Computed values

Crystal & Symmetry & System & Theory & Remark & Result \\
\hline
HgMn2Sn & Pmmm & +3% biaxial strain parallel to (100) & LDA & - & D(E) averaged from about 0.4 eV below to about 0.4 eV above EF 0.688 states/eV per atom; maximum site-projected spin moment 3.880 Bohr magnetons \\
Ge3Ni8Si & Pmm2 & +0.75% strain applied along the [010] axis & r2SCAN & - & D(E) averaged from about 0.4 eV below to about 0.4 eV above EF 0.532 states/eV per atom; strain energy 0.510 meV per atom; uniaxial normal stress (compression negative) 1.932 GPa \\
Ag5O6Pb2 & P-31m & -0.5% biaxial strain parallel to (11-20) & PBE & - & D(E) averaged from about 0.4 eV below to about 0.4 eV above EF 0.115 states/eV per atom; strain energy 0.369 meV per atom; mean in-plane stress σ∥ (positive = tensile) -0.641 GPa \\
TaZn2 & P63/mmc & +2% biaxial strain in the (0001) plane & PBE & - & D(E) averaged from about 0.4 eV below to about 0.4 eV above EF 0.506 states/eV per atom; strain energy 9.975 meV per atom; mean in-plane stress σ∥ (positive = tensile) 5.396 GPa \\
SnZrNb2S8 & P3m1 & - & GFN1-xTB (tight binding) & doubtful: it relaxed to a cell whose proportions differ from the given one's by over 8% & D(E) averaged from about 0.4 eV below to about 0.4 eV above EF 0.723 states/eV per atom \\
C4Nb3Ta2Ti3 & P3m1 & +1.2% biaxial strain parallel to (0001) & PBEsol & - & D(E) averaged from about 0.4 eV below to about 0.4 eV above EF 0.722 states/eV per atom; strain energy 5.825 meV per atom; mean in-plane stress σ∥ (positive = tensile) 5.655 GPa \\
CdCuMgO3 & P3m1 & - & PBEsol & - & D(E) averaged from about 0.4 eV below to about 0.4 eV above EF 0.425 states/eV per atom; spin polarization near the Fermi level -26.00 %; maximum site-projected spin moment 0.466 Bohr magnetons \\
Ag9In2Sn & P-3m1 & - & PBEsol & - & D(E) averaged from about 0.4 eV below to about 0.4 eV above EF 0.291 states/eV per atom \\